Computed values

Calculations on an O atom (bonded to 2 Si at 1.65 to 1.67 Å with an angle of 170°; 1.4 Å from the defect's centre; 2.5 Å into the amorphous Si4O5N2 from the interface) at an O vacancy with added F (charge 0; spin moment 1 μB; 2.1 Å into the amorphous Si4O5N2 from the interface) in a stack of Si$_4$O$_5$N$_2$ on (001) silicon with r2SCAN ΔSCF on HSE06 geometries (remark: atoms' shifts narrowly missed their lab check; one small model of the interface; the mean of any spin-split line) yield an E$_B$(O 1s, with defect) − E$_B$(O 1s, same atom without defect) of 0.16 eV.

Calculations on an O atom (bonded to 1 Ge at 1.75 Å and 1 Hf at 2.10 Å with an angle of 155°; 3.2 Å from the defect's centre; 0.6 Å into the amorphous HfO2 from the interface) at a Ge dangling bond (backed by three Ge) with added F (charge 0; 0.1 Å into the amorphous HfO2 from the interface) in a stack of HfO2 on Ge(001) with PBEsol ΔSCF on HSE06 geometries (remark: atoms' shifts narrowly missed their lab check; one small model of the interface; includes a wider rearrangement of the stack; atoms move off their sites) yield an O 1s core-level shift with respect to the mean binding energy in the interior of a-HfO$_2$ without the defect of -0.51 eV, an O 1s core-level shift in the initial-state approximation, relative to the average for atoms inside the amorphous HfO$_2$ in the absence of the defect of 0.24 eV and an O 1s CLS, screening part (ref. mean line inside defect-free a-HfO$_2$) of -0.75 eV.

With r2SCAN ΔSCF on HSE06 geometries, we obtain for an O atom (bonded to 1 Si at 1.68 Å and 2 Hf at 2.15 to 2.40 Å; bonded to the added Si; 1.3 Å into the amorphous HfO2 from the interface) at an In dangling bond (backed by two As and one O) with Si in place of the In (charge +1; spin moment 1 μB; 0.1 Å into the InAs from the interface) in a stack of HfO$_2$/InAs(001) stack (In-terminated substrate) (remark: atoms' shifts narrowly missed their lab check; one small model of the interface; the mean of any spin-split line) an O 1s core-level shift with respect to the mean binding energy in the interior of a-HfO$_2$ without the defect of 0.66 eV.

Calculations on an O atom (neighbours Ga at 1.83 Å (which has 4 O), Ga at 1.85 Å (4 O); 3.94 Å from the defect) at an O vacancy holding one H (charge -1; as H on metal; the missing O was bonded to 3 Ga; nearest metals Ga at 1.4 Å, Ga at 1.7 Å, Ga at 2.1 Å, Ga at 3.1 Å and Ga at 3.5 Å) in amorphous Ga2O3 with r2SCAN ΔSCF (remark: not checked against measurements; a learned potential made the glass; metals trap two of the electrons; without the cell's charged background, about 0.2 eV higher per unit of positive charge) yield an O 1s XPS binding energy shift vs. the mean over O atoms in the defect-free film of -0.51 eV.